Computed values

DFT-PBEsol predicts that BaMg4Ge2Si [P4/mmm] has an elastic stiffness c33 of 94.04 GPa, an elastic stiffness c44 of 44.49 GPa, a Poisson's ratio (Voigt–Reuss–Hill average) of 0.189, a longitudinal sound velocity v$_{l}$ (polycrystalline) of 5.338 km s⁻¹, a v$_{t}$ (polycrystal) of 3.305 km s⁻¹ and a Θ$_{D}$ (elastic) of 382.3 K.
DFT-PBEsol gives TiSi$_{4}$C$_{5}$ [I-4m2] an elastic stiffness c33 of 352.6 GPa, an elastic stiffness c44 of 83.43 GPa, a Poisson's ratio (Voigt–Reuss–Hill average) of 0.285, a longitudinal sound velocity v$_{l}$ (polycrystalline) of 10.14 km s⁻¹, a v$_{t}$ (polycrystal) of 5.555 km s⁻¹ and a Θ$_{D}$ (elastic) of 832.8 K.
rev-vdW-DF2 gives CuBaGe$_{3}$ [I4mm] an elastic stiffness c33 of 94.88 GPa, an elastic stiffness c44 of 39.05 GPa, a Poisson's ratio (Voigt–Reuss–Hill average) of 0.280, a longitudinal sound velocity v$_{l}$ (polycrystalline) of 3.906 km s⁻¹, a v$_{t}$ (polycrystal) of 2.159 km s⁻¹ and a Θ$_{D}$ (elastic) of 254.4 K.
DFT-PBEsol predicts that AuSr$_{2}$P [R-3m] has an elastic stiffness c33 of 35.63 GPa, an elastic stiffness c44 of 27.38 GPa, a Poisson's ratio (Voigt–Reuss–Hill average) of 0.272, a longitudinal sound velocity v$_{l}$ (polycrystalline) of 3.295 km s⁻¹, a v$_{t}$ (polycrystal) of 1.844 km s⁻¹ and a Θ$_{D}$ (elastic) of 196.3 K.
DFT (r2SCAN) predicts that ScYSb$_{2}$ [R-3m] has an elastic stiffness c33 of 105.0 GPa, an elastic stiffness c44 of 52.79 GPa, a Poisson's ratio (Voigt–Reuss–Hill average) of 0.249, a longitudinal sound velocity v$_{l}$ (polycrystalline) of 4.608 km s⁻¹, a v$_{t}$ (polycrystal) of 2.665 km s⁻¹ and a Θ$_{D}$ (elastic) of 291.1 K.
DFT-PBEsol gives WIrO$_{4}$ [I4$_{1}$md] an elastic stiffness c33 of 478.9 GPa, an elastic stiffness c44 of 81.79 GPa, a Poisson's ratio (Voigt–Reuss–Hill average) of 0.367, a longitudinal sound velocity v$_{l}$ (polycrystalline) of 5.875 km s⁻¹, a v$_{t}$ (polycrystal) of 2.693 km s⁻¹ and a Θ$_{D}$ (elastic) of 406.6 K.
DFT-PBEsol gives BaAuZn2Sn [I4mm] an elastic stiffness c33 of 89.40 GPa, an elastic stiffness c44 of 26.12 GPa, an isotropically averaged Drude plasma energy of 4.916 eV, an in-plane Drude plasma frequency of 4.842 eV, an unscreened plasma frequency along c of 5.060 eV and an orientation-averaged ρλ product of 15.72 10⁻¹⁶ Ω m².
hybrid DFT (HSE06) gives Pt$_{2}$Mg$_{2}$Ca [I4/mmm] an elastic stiffness c33 of 143.5 GPa, an elastic stiffness c44 of 23.75 GPa, a Poisson's ratio (Voigt–Reuss–Hill average) of 0.348, a longitudinal sound velocity v$_{l}$ (polycrystalline) of 3.815 km s⁻¹, a v$_{t}$ (polycrystal) of 1.841 km s⁻¹ and a Θ$_{D}$ (elastic) of 224.6 K.
hybrid DFT (HSE06) predicts that Zr$_{3}$BC$_{3}$ [P4/mmm] has an elastic stiffness c33 of 542.7 GPa, an elastic stiffness c44 of 111.0 GPa, a Poisson's ratio (Voigt–Reuss–Hill average) of 0.221, a longitudinal sound velocity v$_{l}$ (polycrystalline) of 8.151 km s⁻¹, a v$_{t}$ (polycrystal) of 4.881 km s⁻¹ and a Θ$_{D}$ (elastic) of 698.1 K.
DFT-PBEsol gives BiIn$_{2}$AgS$_{2}$ [I-4m2] an elastic stiffness c33 of 55.37 GPa, an elastic stiffness c44 of 14.89 GPa, a Poisson's ratio (Voigt–Reuss–Hill average) of 0.386, a longitudinal sound velocity v$_{l}$ (polycrystalline) of 3.329 km s⁻¹, a v$_{t}$ (polycrystal) of 1.432 km s⁻¹ and a Θ$_{D}$ (elastic) of 158.5 K.
DFT-PBEsol predicts that CuZnSrGe$_{2}$ [I-4m2] has an elastic stiffness c33 of 134.0 GPa, an elastic stiffness c44 of 47.63 GPa, an isotropically averaged Drude plasma energy of 4.774 eV, an in-plane Drude plasma frequency of 5.038 eV, an unscreened plasma frequency along c of 4.196 eV and an orientation-averaged ρλ product of 18.40 10⁻¹⁶ Ω m².
DFT-PBEsol gives Hf4ZnSnC2 [P-6m2] an elastic stiffness c33 of 240.7 GPa, an elastic stiffness c44 of 72.84 GPa, a Poisson's ratio (Voigt–Reuss–Hill average) of 0.244, a longitudinal sound velocity v$_{l}$ (polycrystalline) of 4.690 km s⁻¹, a v$_{t}$ (polycrystal) of 2.730 km s⁻¹ and a Θ$_{D}$ (elastic) of 354.3 K.
DFT-PBEsol gives ZnPt$_{3}$V$_{2}$ [P4/mmm] an elastic stiffness c33 of 354.6 GPa, an elastic stiffness c44 of 125.9 GPa, an isotropically averaged Drude plasma energy of 5.083 eV, an in-plane Drude plasma frequency of 5.237 eV, an unscreened plasma frequency along c of 4.761 eV and an orientation-averaged ρλ product of 9.759 10⁻¹⁶ Ω m².
DFT-PBEsol predicts that BiSrNa$_{2}$F [P4/mmm] has an elastic stiffness c33 of 71.07 GPa, an elastic stiffness c44 of 22.26 GPa, a Poisson's ratio (Voigt–Reuss–Hill average) of 0.201, a longitudinal sound velocity v$_{l}$ (polycrystalline) of 3.674 km s⁻¹, a v$_{t}$ (polycrystal) of 2.248 km s⁻¹ and a Θ$_{D}$ (elastic) of 256.7 K.
DFT-PBEsol predicts that IrCuSrGe$_{2}$ [I-4m2] has an elastic stiffness c33 of 122.1 GPa, an elastic stiffness c44 of 52.64 GPa, an isotropically averaged Drude plasma energy of 4.867 eV, an in-plane Drude plasma frequency of 4.903 eV, an unscreened plasma frequency along c of 4.795 eV and an orientation-averaged ρλ product of 13.10 10⁻¹⁶ Ω m².
DFT-PBEsol predicts that ThSrF$_{6}$ [R-3] has an elastic stiffness c33 of 52.47 GPa, an elastic stiffness c44 of 40.01 GPa, a Poisson's ratio (Voigt–Reuss–Hill average) of 0.340, a longitudinal sound velocity v$_{l}$ (polycrystalline) of 4.341 km s⁻¹, a v$_{t}$ (polycrystal) of 2.140 km s⁻¹ and a Θ$_{D}$ (elastic) of 245.2 K.